Calculated properties

Pd$_{4}$PtBi$_{2}$ [C2/m, no. 12] was studied in r2SCAN, where its Pd 4d PDOS at E$_{F}$ (states/eV/Pd atom) equals 0.27, its Pt 5d PDOS at E$_{F}$ (states/eV/Pt atom) equals 0.35, its Bi 6s PDOS at E$_{F}$ (states/eV/Bi atom) equals 0.063 and its Bi 6p PDOS at E$_{F}$ (states/eV/Bi atom) equals 0.41.
TiV$_{3}$Mo$_{3}$ [P$\bar{1}$, no. 2] was studied in r2SCAN, where its Ti 3d PDOS at E$_{F}$ (states/eV/Ti atom) equals 0.87, its V 3d PDOS at E$_{F}$ (states/eV/V atom) equals 1.17 and its Mo 4d PDOS at E$_{F}$ (states/eV/Mo atom) equals 0.52.
Within r2SCAN, primitive tetragonal HoRh$_{4}$B$_{4}$ is found to have a Ho 5d PDOS at E$_{F}$ (states/eV/Ho atom) of 0.56, a Rh 4d PDOS at E$_{F}$ (states/eV/Rh atom) of 0.55 and a B 2p PDOS at E$_{F}$ (states/eV/B atom) of 0.27.
Within r²SCAN+rVV10, Y2AsTe [P63/mmc] is found to have an Y 4d PDOS at E$_{F}$ (states/eV/Y atom) of 0.78, an As 4s PDOS at E$_{F}$ (states/eV/As atom) of 0.002, an As 4p PDOS at E$_{F}$ (states/eV/As atom) of 0.054, a Te 5s PDOS at E$_{F}$ (states/eV/Te atom) of 0.004 and a Te 5p PDOS at E$_{F}$ (states/eV/Te atom) of 0.060.
Within r2SCAN, Ba$_{4}$Sr$_{3}$In [P4/mmm, no. 123] is found to have a Ba 5d PDOS at E$_{F}$ (states/eV/Ba atom) of 0.48, a Sr 4d PDOS at E$_{F}$ (states/eV/Sr atom) of 0.34, an In 5s PDOS at E$_{F}$ (states/eV/In atom) of 0.037 and an In 5p PDOS at E$_{F}$ (states/eV/In atom) of 0.60.
Within r2SCAN, Co$_{2}$AuGe$_{4}$ [R$\bar{3}$m, no. 166] is found to have a Co 3d PDOS at E$_{F}$ (states/eV/Co atom) of 0.66, an Au 5d PDOS at E$_{F}$ (states/eV/Au atom) of 0.10, a Ge 4s PDOS at E$_{F}$ (states/eV/Ge atom) of 0.050 and a Ge 4p PDOS at E$_{F}$ (states/eV/Ge atom) of 0.28.
Within r2SCAN, Ta$_{3}$Ru [Cmcm, no. 63] is found to have a Ta 5d PDOS at E$_{F}$ (states/eV/Ta atom) of 0.41 and a Ru 4d PDOS at E$_{F}$ (states/eV/Ru atom) of 0.27.
Y$_{6}$Cu$_{5}$Au [Cmmm, no. 65] was studied in r2SCAN, where its Y 4d PDOS at E$_{F}$ (states/eV/Y atom) equals 0.70, its Cu 3d PDOS at E$_{F}$ (states/eV/Cu atom) equals 0.092 and its Au 5d PDOS at E$_{F}$ (states/eV/Au atom) equals 0.069.
Ir$_{5}$Sn$_{7}$ [I4mm, no. 107] was studied in r2SCAN, where its Ir 5d PDOS at E$_{F}$ (states/eV/Ir atom) equals 0.37, its Sn 5s PDOS at E$_{F}$ (states/eV/Sn atom) equals 0.073 and its Sn 5p PDOS at E$_{F}$ (states/eV/Sn atom) equals 0.21.
Within r2SCAN, La3Pd12Ga [P4/mmm] is found to have a La 5d PDOS at E$_{F}$ (states/eV/La atom) of 0.40, a La 4f PDOS at E$_{F}$ (states/eV/La atom) of 0.033, a Pd 4d PDOS at E$_{F}$ (states/eV/Pd atom) of 0.19, a Ga 4s PDOS at E$_{F}$ (states/eV/Ga atom) of 0.12 and a Ga 4p PDOS at E$_{F}$ (states/eV/Ga atom) of 0.14.
Within r2SCAN, Sr$_{2}$NiSi [Amm2, no. 38] is found to have a Sr 4d PDOS at E$_{F}$ (states/eV/Sr atom) of 0.35, a Ni 3d PDOS at E$_{F}$ (states/eV/Ni atom) of 0.43 and a Si 3p PDOS at E$_{F}$ (states/eV/Si atom) of 0.32.
Within r2SCAN, Ti$_{4}$VZn [C2/m, no. 12] is found to have a Ti 3d PDOS at E$_{F}$ (states/eV/Ti atom) of 0.70, a V 3d PDOS at E$_{F}$ (states/eV/V atom) of 0.45 and a Zn 3d PDOS at E$_{F}$ (states/eV/Zn atom) of 0.016.
Within r2SCAN, ordered Hf$_{0.5}$Zr$_{0.5}$V$_{2}$ [F222, no. 22] is found to have a Hf 5d PDOS at E$_{F}$ (states/eV/Hf atom) of 1.06, a Zr 4d PDOS at E$_{F}$ (states/eV/Zr atom) of 0.97 and a V 3d PDOS at E$_{F}$ (states/eV/V atom) of 0.91.
Within r2SCAN, dititanium oxide [Pnnm, no. 58] is found to have a Ti 3d PDOS at E$_{F}$ (states/eV/Ti atom) of 0.51 and an O 2p PDOS at E$_{F}$ (states/eV/O atom) of 0.028.
Within r2SCAN, HfZr2InB [P4/mmm] is found to have a Hf 5d PDOS at E$_{F}$ (states/eV/Hf atom) of 0.77, a Zr 4d PDOS at E$_{F}$ (states/eV/Zr atom) of 0.80, an In 5s PDOS at E$_{F}$ (states/eV/In atom) of 0.00, an In 5p PDOS at E$_{F}$ (states/eV/In atom) of 0.015 and a B 2p PDOS at E$_{F}$ (states/eV/B atom) of 0.084.
Within r²SCAN+rVV10, La$_{7}$C$_{2}$Bi$_{3}$ [Cmmm, no. 65] is found to have a La 5d PDOS at E$_{F}$ (states/eV/La atom) of 0.77, a La 4f PDOS at E$_{F}$ (states/eV/La atom) of 0.10, a C 2p PDOS at E$_{F}$ (states/eV/C atom) of 0.15, a Bi 6s PDOS at E$_{F}$ (states/eV/Bi atom) of 0.009 and a Bi 6p PDOS at E$_{F}$ (states/eV/Bi atom) of 0.13.